[HISS] V_O near the a-Al2O3/a-SiO2 interface, 3.2 Å from interface 2 in a-Al2O3, coordinated by 3 Al (remark: one site in one model; not converged with the cell's size; an unsure charge correction; a lower structure may be missing; the same calculation in HSE06 missed its lab check): (+2/0) charge transition level above the VBM of amorphous Al2O3 = 4.36 eV
[LDA on r2SCAN+rVV10 geometries] slab of Pca2_1 Hf0.5Zr0.5O2(111) in contact on both sides with the (111) surface of short-circuited platinum electrodes, 6 cation planes thick, ordered alloy, fcc Pt strained to fit the film, abrupt single-domain model, polarization counted from cubic fluorite, with 1 O added for each outermost cation at its top interface, polarized toward the top interface (remark: not checked against measurements; an electrode reconstructed; an electrode reconstructed in the reference capacitor): Φn(top interface) − Φn(stoichiometric top interface) = 0.84 eV